Ba5LaTh25P32 in P2/m (species: Ba) was studied in r²SCAN, where its energy to give off solid Ba equals 1.91 eV per Ba atom and its mass that the first step gives off as Ba equals 9.0 %.